Computed values

[DFT-r2SCAN] Mn7Ru intermetallic (space group I4/mmm), lattice fixed to that of V7Ru: DOS near EF (about ±0.2 eV) = 1.328 states/eV per atom, degree of spin polarisation around EF = -15.54 %, largest single-site spin moment (m_max) = 3.701 Bohr magnetons
[DFT-HSE06] Ti4IrNi3 intermetallic (space group R-3m), +1.6% biaxial strain in (0001), no Poisson relaxation: DOS near EF (about ±0.2 eV) = 0.759 states/eV per atom, energy relative to the unstrained structure = 8.974 meV atom⁻¹, average in-plane stress (tensile positive) = 6.273 GPa
[TM] Ba2ScN4 (barium scandium nitride) (space group I4/mmm): DOS near EF (about ±0.2 eV) = 1.027 states/eV per atom
[vdW-DF2] AuBi (space group Pmma): DOS near EF (about ±0.2 eV) = 0.486 states/eV per atom